Computed values

Crystal & Space group & System & Theory & Result \\
\hline
tetragonal Au2 Cd3 Ni1 & P4/mmm & - & r²SCAN & theoretical band-gap energy 0.00 eV \\
trigonal Co5 Ni6 Pt3 & P3m1 & - & r2SCAN+rVV10 & electronic DOS in a window of about ±0.4 eV centered on the Fermi energy 0.998 states/eV per atom; DOS spin polarization near E_F -69.81 %; max. atomic spin moment m_s 2.086 μB \\
Y3Al & Pm-3m & (311) surface, 8.5 Å film & optPBE-vdW & work function 3.35 eV \\
rhombohedral Be3 Hg1 S1 Te3 & R3m & - & GGA-PBEsol & direction-averaged hole mass m_h (harmonic mean) 0.270 m₀; shear modulus (VRH average) 29.78 GPa; modulus of elasticity (Hill average) 76.63 GPa; highest phonon frequency at q = 0 for the cell used in the calculation 494.3 cm-1; mixing energy relative to Be₃HgTe₄ and Be₃HgS₄ in the P4̄3m structure 49.33 meV atom⁻¹; Poisson's ratio ν_H in the Hill approximation 0.286 \\